First-principles data

SiSe$_{2}$ (silicon diselenide) (P2$_{1}$/c)
functional: PET-OMat-S (machine-learned potential)
remark: doubtful: it includes the strain energy of another functional's geometry
ΔE relative to Ibam: -0.360 meV per atom